With r2SCAN+rVV10, we obtain for Hg3Ga2Te5I2 in Amm2, #38 an enthalpy of formation of -0.32 eV atom⁻¹.

Calculations on Li4Pd2SiAs in P-4m2 with r²SCAN yield an enthalpy of formation of -0.62 eV atom⁻¹.

With r²SCAN, we obtain for Ni4Ga5 in C2/m, #12 an enthalpy of formation of -0.38 eV atom⁻¹.

With r2SCAN+rVV10, we obtain for ThOF in F-43m an enthalpy of formation of -3.68 eV atom⁻¹.

Calculations on Pt2AlSn2 in P-4m2, #115 with GGA-PBEsol yield an enthalpy of formation of -0.39 eV atom⁻¹.

Calculations on PSI in P21/c, #14 with HSE06+D3 yield an enthalpy of formation of -0.13 eV atom⁻¹.

With r2SCAN+rVV10, we obtain for Tl3InBrCl3 in R3m, #160 an enthalpy of formation of -1.08 eV atom⁻¹.

Calculations on Li3CuAl5 in P-3m1 with r²SCAN yield an enthalpy of formation of -0.12 eV atom⁻¹.

With r²SCAN, we obtain for FeB-type lanthanum monosilicide in Pnma, #62 an enthalpy of formation of -0.79 eV atom⁻¹. In experiments on it, the formation enthalpy is -130 kJ/mol (298 K).

Calculations on K2NaZn3P3 in P-62m, #189 with rev-vdW-DF2 yield an enthalpy of formation of -0.46 eV atom⁻¹.

With r2SCAN+rVV10, we obtain for TiB2O5 in Pnna, #52 an enthalpy of formation of -2.76 eV atom⁻¹.

Calculations on RbLa(CN2)2 in R-3m, #166 with r2SCAN+rVV10 yield an enthalpy of formation of -0.77 eV atom⁻¹.